Simulation summary

| compound | symmetry | case | method | remark | density of states within about 0.2 eV of the Fermi level [states/eV per atom] |
|---|---|---|---|---|---|
| Ga2AuPdCa | #129 | (100) face, t_film = 8.4 Å | r2SCAN+rVV10 | doubtful | 0.616 |
| Rh3TaTi2 | #123 | (110) face, t_film = 8.2 Å | vdW-DF-C09 | - | 0.963 |